Task: estimate the PBE+D3(BJ) result for ordered Cs₀.₅Rb₀.₅SnBr₃ (#123) (remark: doubtful: it includes the strain energy of another functional's geometry).
Answer: energy of formation -1.40 eV per atom